DFT results

Within DFT (r2SCAN), infinite-layer CaCuO$_2$ is found to have a formation energy of -1.99 eV per atom.

Within DFT (PBE), cubic LiLa$_3$ in Pm$\bar{3}$m is found to have a formation energy of 0.14 eV per atom.

Within DFT (PBEsol), tetragonal YScP$_2$O$_8$ in I$\bar{4}$m2 is found to have a formation energy of -3.08 eV per atom.

Within DFT (PBEsol), Nowotny–Juza LiCdAs is found to have a formation energy of -0.46 eV per atom.

trigonal Pd$_2$AuCuSn in P3m1 was studied in r2SCAN+SOC (remark: doubtful: it includes the strain energy of another functional's geometry), where its formation energy equals -0.12 eV per atom.

Cs4ClF3 in Pm-3m was studied in DFT (r2SCAN) (remark: doubtful: it includes the strain energy of another functional's geometry), where its formation energy equals -2.62 eV per atom.

rhombohedral Ga$_2$PSb in R$\bar{3}$m was studied in DFT (PBEsol), where its formation energy equals -0.04 eV per atom.

cubic CoCuIn$_2$ in Fm$\bar{3}$m was studied in DFT (PBEsol), where its formation energy equals 0.12 eV per atom.